{"compound": "cubic NdGaO3", "space_group": "Pm-3m", "method": "DFT (PBEsol)", "magnetic moment [μB per atom]": 0.60}
{"compound": "orthorhombic Ba2TaNbO7", "space_group": "Amm2", "method": "SevenNet-l3i5 (machine-learned potential)", "formation energy [eV per atom]": -2.91}
{"compound": "LuCu5", "space_group": "F-43m", "system": "on the lattice of UCu5", "method": "PET-MAD-S 1.6 (machine-learned potential)", "remark": "without LO-TO splitting", "highest zone-center phonon [cm⁻¹]": 300}
{"compound": "hexagonal FePtSi", "space_group": "P6_3/mmc", "method": "PET-OMat-S (machine-learned potential)", "lowest optical phonon at the zone centre (negative if imaginary) [cm⁻¹]": -41.82}
{"compound": "D022 VAl3", "method": "r2SCAN-L", "density of states within about 0.2 eV of the Fermi level [states/eV per atom]": 0.236, "mean Fermi velocity [10⁵ m/s]": 2.072}
{"compound": "Zr3PbC", "space_group": "Cmcm", "method": "DFT (r2SCAN)", "density [g/cm³]": 8.373, "mean distance to the nearest neighbour [Å]": 2.462, "lattice constant a [Å]": 3.455, "lattice constant b [Å]": 12.32, "lattice constant c [Å]": 9.185, "mean distance from the Pb site to its 8 nearest neighbours [Å]": 3.080}
{"compound": "Nb3Ni2", "space_group": "P63/mmc", "system": "on the lattice of Nb3Pt2", "method": "hybrid DFT (HSE06)", "theoretical band gap [eV]": 0.00}
{"compound": "orthorhombic Hg4ZnSe4Te", "space_group": "Imm2", "system": "-2% biaxial strain parallel to (001)", "method": "GAM", "volume [Å³ per atom]": 32.0}
{"compound": "SbPOCl8", "space_group": "Pnma", "method": "rev-vdW-DF2", "remark": "without LO-TO splitting", "highest zone-center phonon [cm⁻¹]": 1117}
{"compound": "rhombohedral Ba2LaTaO6", "space_group": "R-3", "system": "uniaxial strain ∥ [1-100]: +0.75%", "method": "GW (G₀W₀@PBE)", "remark": "doubtful: the cells may differ in a second way, such as a distortion that only some of them made, so their differences needn't come from the stated change", "theoretical band gap [eV]": 4.96}
{"compound": "Ti2Mg3Al3", "space_group": "Pmmm", "method": "MACE-MPA-0 (machine-learned potential)", "lowest optical phonon at the zone centre (negative if imaginary) [cm⁻¹]": 160.2}
{"compound": "trigonal Cs2PtTeO6", "space_group": "P-3m1", "method": "DFT-LDA", "volume [Å³ per atom]": 18.0}
{"compound": "ZnSnSe", "space_group": "P3m1", "method": "hybrid DFT (HSE06)", "bulk modulus [GPa]": 52}
{"compound": "monoclinic InGa6P4Sb3", "space_group": "Cm", "system": "uniaxial strain ∥ [010]: +0.5%", "method": "hybrid DFT (HSE06)", "theoretical smallest direct gap [eV]": 0.786, "median energy of the optical transitions [eV]": 4.273}
{"compound": "tetragonal LaAgW2O8", "space_group": "I-4", "method": "MACE-MPA-0 (machine-learned potential)", "volume [Å³ per atom]": 14.6}
{"compound": "FeCo3", "space_group": "P4/mmm", "method": "MGGAC", "magnetic moment [μB per atom]": 2.13}